[r2SCAN] LaCl in R-3m: formation energy = -1.79 eV/atom
[r2SCAN+rVV10] K2CrCl4 in C2/m: formation energy = -1.91 eV/atom; vs experiment: K2CrCl4 (phase not stated): formation enthalpy = -303.6 kcal/mol
[r2SCAN+rVV10] monoclinic RbBi₂IF₆ in C2/m: formation energy = -2.46 eV/atom
[r2SCAN] orthorhombic BaSrHf₂O₆ in Pmc2₁: formation energy = -3.64 eV/atom
[r2SCAN+rVV10] monoclinic KPrI₆ in P2/m: formation energy = -1.21 eV/atom
[r2SCAN+rVV10] orthorhombic BaFe₂S₃ in Cmcm: formation energy = -1.24 eV/atom
[PBE] Cs3CoCl5 in I4/mcm: formation energy = -1.62 eV/atom
[r2SCAN+U] orthorhombic K₃Ni₂F₁₀ in Pmmm: formation energy = -2.30 eV/atom
[r2SCAN] monoclinic lithium niobite in Cm, spin polarisation off: formation energy = -2.44 eV/atom
[r2SCAN+U] orthorhombic Na₂FeO₃ in Fddd: formation energy = -1.64 eV/atom
[r2SCAN+rVV10] cubic niobium diiodide in F4̄3m: formation energy = -0.49 eV/atom
[r2SCAN] tetragonal gallium arsenate in I4₁md: formation energy = -1.60 eV/atom; vs experiment: GaAsO4 (P3121): formation enthalpy = -240.6 kcal/mol (298 K)